Crystal  Space group  Method  K_0 [GPa]
ZrTl₂Ga  Fmmm  PET-MAD-S 1.6 (machine-learned potential)  72